DFT results

Task: estimate the r2SCAN+SOC result for tetragonal YRh2Sn(100) in I4/mmm (6.7 Å slab) (remark: doubtful: it includes the strain energy of another functional's geometry).
Answer: surface energy 1.3 J/m2

Q: What does EAM (force field) give for hexagonal FeCo7(11-20) in P-6m2 (6.1 Å slab)?
A: The surface energy is 2.2 J/m2.